Crystal & Case & Theory & Remark & E_seg at the most stable site vs. the same site type in bulk Al3Sc (negative if bound) [eV] \\
\hline
Ni on the Al site at the Σ5 (310)[001] symmetric tilt grain boundary of L1_2 Al3Sc & solute coverage of 0.95 nm⁻² & PBEsol & not checked against measurements & -1.09 \\